Computed values

We ran TASK on Ga_Hf near the a-HfO₂/a-InGaZn₄O₇ interface (d = 1.2 Å from interface 2 into a-HfO₂, local coordination 6 × O) (remark: one site in one model; a metastable level in HSE06; involves a charge at which the stack's own anions bond to each other; the same calculation in HSE06 missed its lab check) and found that its thermodynamic transition level ε(+1/0) relative to the valence band maximum of amorphous InGaZn₄O₇ is 0.55 eV.